β-Si₃N₄(0001) bearing 6.0 NH₂ groups and 6.0 NH groups per nm², reaction N-Hf(NMe2)3* + NH3 + NH3 → N-Hf(NH2)(NMe2)2* + HNMe2 + NH3 (co-reactant's ligand exchange; following N-H* + Hf(NMe2)4 → N-Hf(NMe2)3* + HNMe2; the grafted Hf is bonded to one NH and one NH2 of the surface), 1.50 nm² cell
functional: r2SCAN+rVV10
length of the new Hf-N bond in the product: 2.04 Å